Calculations on a (101)-oriented surface of BaSr4Ca (No. 123) (13.3 Å film) with DFT-r2SCAN yield a mean nearest-neighbour distance of 4.091 angstrom, a z_max − z_min of the slab's atomic positions of 12.09 angstrom and a minimum interatomic distance of 3.976 angstrom.
With DFT-r2SCAN, we obtain for a (001)-oriented film of MgAs2 (about 8 Å thick) an ionization energy of 4.62 eV.
With DFT-HSE06, we obtain for a neutral N vacancy (next to 2 Mo and 3 Zr) in ZrMoN2 (P-6m2) (32-atom cell, from the pure elements) (remark: doubtful: it includes the strain energy of another functional's geometry) an E_form of 1.90 eV.
With rev-vdW-DF2, we obtain for an isolated sheet of Mg2Al2S3Te2 (No. 164) (1 layer) a calculated smallest direct gap of 2.990 eV.
With HISS, we obtain for Ta substituting for V in VAl4O7 (Cmcm) (1 in 4) (remark: doubtful) a calculated maximum gap around the Fermi energy of 1.669 eV.
With DFT-HSE06, we obtain for a (110)-oriented surface of Mn5Fe2Ni3 (No. 123) (4.0 Å film) a D(E) averaged from about 0.2 eV below to about 0.2 eV above E_F of 0.378 states/eV per atom and a maximum spin magnetic moment on a single atom of 4.196 μB.
Calculations on a (11-20)-oriented surface of Th2N2S (No. 164) (4.0 Å film) with DFT-PBEsol yield an ionization energy of 3.92 eV.
Calculations on a (110)-oriented surface of La3NTeSe (No. 11) (11.4 Å film) with DFT-HSE06 yield a work function φ of 2.56 eV.
Calculations on a neutral La vacancy (14-fold site) in Mg3La4 (No. 10) (28-atom cell) with DFT-r2SCAN yield a D(E) averaged from about 0.4 eV below to about 0.4 eV above E_F of 1.196 states/eV per atom.
With BLYP, we obtain for a (100)-oriented surface of Cd4HgSSe4 (No. 44) (8.6 Å film) an electron affinity χ of 4.11 eV.
With DFT-HSE06, we obtain for Cd2HgO3 (No. 8) a calculated maximum gap around the Fermi energy of 0.325 eV and a calculated highest occupied to lowest unoccupied eigenvalue gap of 0.325 eV.
With PET-OMat-S (machine-learned potential), we obtain for Hf5Fe4Al (No. 123) a minimum optical phonon frequency ω_min at the Γ point (imaginary modes negative) of 41.75 cm^-1.
With r2SCAN+D3(BJ)-ATM, we obtain for a W-on-Ta substitution (next to 2 Ag, 7 Al, 3 Cu and 4 Ta) in Ta2AgCuAl2 (No. 6) (1 in 12) (remark: doubtful: the average over energy may be far from the value at the Fermi level itself, and can even change the other way) a D(E) averaged from about 0.4 eV below to about 0.4 eV above E_F of 0.512 states/eV per atom.
With MVS, we obtain for a (100)-oriented surface of Sc2ZrO (No. 65) (4.8 Å film) a work function φ of 3.65 eV.
With PBEsol+DMFT, we obtain for La2Fe2O3S2 (No. 139) a highest long-lived on-site d-electron moment in the paramagnetic (PM) phase of 3.741 μB and a largest instantaneous d-shell magnetic moment of 3.780 μB.
Calculations on W substituting for Ti in ilmenite NiTiO3 (R-3) (1 in 8) with r2SCAN+rVV10 (remark: not the ground state; doubtful) yield a substitution energy of 4.53 eV.